First-principles data

orthorhombic Zn2AlO2N in Cmc21, No. 36 / HSE06+D3 / mean atomic volume: 11.1 Å^3/atom
cubic intermetallic Y2RuIn in Fm-3m, No. 225 / r2SCAN meta-GGA / computed band gap: 0.00 eV
monoclinic potassium gold iodide (K2AuI) in P21/m, No. 11 / r2SCAN+rVV10 / net magnetization: 0.00 Bohr magnetons per atom
Mg8HgCd23Se32 in P-42m / HSEsol / computed band gap with SOC: 1.73 eV / crystal density: 5.20 g/cc / E_compound − E_competing phases: 10 meV atom⁻¹